GGA-PBE predicts that rhombohedral Ge5N8Si [R-3m, no. 166] has a hole mass (harmonic mean over directions) of 0.782 m_e and an energy of mixing from Si3N4 and Ge3N4 in the Fd-3m structure of 2.157 meV/atom.
r²SCAN gives the (110) surface of ZnCdO2 [P4/mmm] (9.2 Å film) an electron affinity of 4.4 eV.
PET-MAD-S 1.6 (machine-learned potential) gives the tetragonal C4Hf3Ti (110) surface [P4/mmm, no. 123] (film 4.5 angstroms in thickness) a surface energy of 1.9 J/m².
GGA-PBE gives the tetragonal Cu2LaSn2 (100) surface [P4/nmm, no. 129] (film 9.0 angstroms in thickness) a mean distance to the nearest neighbour of 2.731 Å, a distance between the film's outermost nuclei of 7.528 Å and a shortest distance between two atoms of 2.579 Å.
PBE+D4 predicts that the anticotunnite sodium sulphide (001) surface (film 8.3 angstroms in thickness) (remark: doubtful: it includes the strain energy of another functional's geometry) has a surface energy of 0.4 J/m².
GGA-PBEsol predicts that trigonal InN3Ti2 [P-3m1, no. 164] has a lowest optical phonon at the zone centre (negative if imaginary) of 129.3 cm⁻¹.
SevenNet-0 (machine-learned potential) predicts that orthorhombic N2NbTa [Imm2, no. 44] has a formation energy of -1.0 eV per atom.
PET-OMat-S (machine-learned potential) predicts that a neutral Lu-on-Au antisite in B2 LuAu [Pm-3m] (32-atom cell, Au-rich) has a formation energy of 4.2 eV.